When CaAg2Se2 (space group #139) (at the lattice parameters of SrAg2Se2) is calculated with r2SCAN, the onset energy of strong light absorption (abs. coeff. 10/μm) is 1.844 eV, the R(589 nm) is 34.74 %, the index of refraction n for 589 nm light is 3.574, the optical constant k at λ = 589 nm is 0.993, the index of refraction n for 193 nm light is 1.940 and the optical constant k at λ = 193 nm is 1.760. When PdNi8 (space group #139) is calculated with PBEsol, the lowest zone-center optical phonon frequency (negative if imaginary) is 157.7 cm^-1.